Calculated properties

6L WS2 stack with AbA BcB CaC BcB AbA BcB stacking, site order: bottom to top, uppercase = anion
functional: r²SCAN+rVV10
remark: not checked against measurements
mean electrostatic potential at layer 5's atoms minus layer 4's (from the bottom): 54.5 mV
electron transfer upward from layer 4 to layer 5: -1.72 ×10¹² cm⁻²
mean electrostatic potential at layer 6's atoms minus layer 5's (from the bottom): -60.4 mV
electron transfer upward from layer 5 to layer 6: 1.72 ×10¹² cm⁻²

6-layer stack of BN in Ab Bc Ca Bc Ca Ab stacking, site order: bottom to top, uppercase = anion
functional: r²SCAN+rVV10
remark: not checked against measurements
mean electrostatic potential at layer 5's atoms minus layer 4's (from the bottom): 118.5 mV
electron transfer upward from layer 4 to layer 5: -3.25 ×10¹² cm⁻²
mean electrostatic potential at layer 6's atoms minus layer 5's (from the bottom): 94.0 mV
electron transfer upward from layer 5 to layer 6: -2.95 ×10¹² cm⁻²

AbA CaC AbA BcB CaC AbA-stacked 6-layer WSe2, site order: bottom to top, uppercase = anion
functional: r²SCAN+rVV10
remark: not checked against measurements
mean electrostatic potential at layer 5's atoms minus layer 4's (from the bottom): -49.1 mV
electron transfer upward from layer 4 to layer 5: 1.45 ×10¹² cm⁻²
mean electrostatic potential at layer 6's atoms minus layer 5's (from the bottom): -54.6 mV
electron transfer upward from layer 5 to layer 6: 1.49 ×10¹² cm⁻²